1. sodium lanthanum disulfide in I4_1/amd, #141, (110) surface plane, 4.1 Å film: DFT (PBEsol) E_surf 0.69 J m⁻²
2. ordered CdSe0.25S0.75 in P-43m, #215: r2SCAN meta-GGA mixing enthalpy with respect to F-43m CdSe and F-43m CdS 4.351 meV per atom
3. TaNb2C3 in I4/mmm, #139, (001) surface plane, 13.4 Å film: SCAN density of states within about 0.2 eV of the Fermi energy 0.307 states/eV per atom
4. Ge4HfSn2SiO16 in P1, #1: r2SCAN meta-GGA formation energy -2.02 eV atom⁻¹
5. wurtzite Si0.5Ge0.5, neutral point defect Si_Ge, 48-atom cell: r2SCAN meta-GGA theoretical max. energy gap near E_F 0.678 eV, theoretical electronic gap between occupied and empty levels 0.678 eV; vs experimental value: Si0.5Ge0.5 (alloy, amorphous): optical gap = 1.45 eV (film, hydrogenated a-Si,Ge:H, about 50 at.% Ge, glow discharge, Tauc plot)
6. Cd3SSeTe in Imm2, #44: PET-MAD-S 1.6 (machine-learned potential) volume per atom 29.6 Å3/atom
7. AuBi2 in Fm-3m, #225, (111) surface plane, 8.2 Å film: DFT (PBE) electron work function 3.99 eV
8. Ti2CN in P4/mmm, #123, point defect B_C, 1 in 8: DFT (PBEsol) substitution energy E_sub 0.86 eV
9. ordered In0.5Ga0.5Se, neutral point defect In_Ga in a sheet, 48-atom cell: HSE03 theoretical max. energy gap near E_F 2.175 eV, theoretical electronic gap between occupied and empty levels 2.175 eV
10. Ga2BAs3 in Imm2, #44, (100) surface plane, 3.8 Å film: DFT (PBE) EA 3.80 eV
11. W3MoS4Te4 in Pm, #6, neutral point defect V_S (site 4 of 4), 24-atom cell: r2SCAN+D3(BJ) (remark: doubtful) density of states within about 0.4 eV of the Fermi energy 0.305 states/eV per atom
12. cadmium(II) sulfide in P6_3/mmc, #194: PET-OMAD-S+D3(BJ) (machine-learned potential) formation energy -0.60 eV atom⁻¹; vs experimental value: CdS (hexagonal, P63mc): formation enthalpy = -161.9 kJ/mol
13. ordered In0.25Al0.75N in Pm, #6, neutral point defect Al_In, 32-atom cell, from the pure elements: PET-OMat-S (machine-learned potential) E_form -3.40 eV
14. indium mononitride, slab model of the (10-10) surface, about 12 Å thick, with Ga for the outermost In: DFT (PBEsol) EA 5.12 eV
15. HgZnS2 in Cm, neutral S vacancy (next to 3 Hg and 1 Zn), under +0.5% of biaxial strain in the (10-10) plane (on the ordered crystal's own axes), 32-atom cell: DFT (PBEsol) average outward breathing displacement of the defect's nearest neighbours -0.312 Å, maximum host-atom displacement Δr_max 0.633 Å
16. MgFeClI3, freestanding sheet: DFT (PBEsol) total magnetic moment per atom 0.67 Bohr magnetons per atom